Ru2Mo (0001) surface (space group P63/mmc, hexagonal), d_slab = 13.0 Å | r2SCAN meta-GGA | calculated energy gap 0.00 eV
AlGa5InAs7 (space group R3m, rhombohedral), neutral vacant gallium site (site 1 of 5), pure-element reservoirs, 42-atom supercell | AM05 (remark: doubtful: it includes the strain energy of another functional's geometry) | E_form 3.43 eV
ZnAu7 (space group Fm-3m, cubic), indium-on-zinc substitution, 1/4 substitution | r2SCAN meta-GGA | a-axis lattice constant 8.215 Å | mean dopant–neighbour distance over the 12 closest atoms 2.960 Å | volume change per atom 1.050 %
YbKS2, slab model of the (11-20) surface, approximately 8 Å thick, with Rb on the outermost K sites | r2SCAN meta-GGA (remark: 4f levels left out) | calculated minimum direct band gap 2.758 eV
Sn3Ni2IrLa3 (10-10) surface (space group P-62m, hexagonal), d_slab = 6.4 Å | HSE06 hybrid DFT | calculated energy gap 0.00 eV
Ni2Ta2GeSi (010) surface (space group Pmc21, orthorhombic), d_slab = 14.1 Å | r2SCAN meta-GGA | surface energy σ 2.56 J m⁻²
AuLaSTe (space group Pbcm, orthorhombic), neutral tellurium interstitial, pure-element reservoirs, 32-atom supercell | r2SCAN meta-GGA | E_form 2.39 eV
Sn2Si3Ge2C (space group Pm) | r2SCAN meta-GGA | average DOS within approximately ±0.4 eV of the Fermi level 0.114 states/eV per atom | alloy formation enthalpy from the Pm parent compounds Sn2Ge5C and Sn2Si5C -19.65 meV per atom
AlB2-type TaB2 (space group P6/mmm), O substituting for B, 1 in 16 | rMS-RPBEl (remark: doubtful: it includes the strain energy of another functional's geometry) | ΔE_sub 1.37 eV
V3Ti (001) surface (space group Cmcm, orthorhombic), d_slab = 8.4 Å | r2SCAN meta-GGA | surface energy σ 2.29 J m⁻²
layered LiRhO2 (space group R-3m) | r2SCAN meta-GGA | calculated max. energy gap near EF 1.848 eV | calculated gap between the highest occupied and lowest unoccupied levels 1.848 eV
NiV (110) surface (space group P4/mmm, tetragonal), d_slab = 7.0 Å | DFT (PBEsol) | surface energy σ 3.01 J m⁻²